Calculated properties

At the HSE06+D3 level, AlPSiS [P3m1, No. 156] shows an a of 3.538 angstrom, a unit-cell parameter c of 7.935 angstrom, a theoretical density of 2.280 g cm⁻³, an average nearest-neighbour interatomic distance of 2.279 angstrom and a mean interlayer spacing ⟨d⟩ of 7.935 angstrom.
According to DFT (r2SCAN), the (11$\bar{2}$0) facet of CoCu$_3$Al$_6$ [P3m1, No. 156] (4.1 Å thick) has a work function φ of 4.63 eV.